{"compound": "MgH2", "space_group": "Pa-3", "method": "DFT (LDA)", "energy difference ΔE vs. the rutile-type polymorph [meV per atom]": 16.54}
{"compound": "alpha-quartz germania", "method": "DFT (LDA)", "energy difference ΔE vs. the rutile-type polymorph [meV per atom]": 186.0}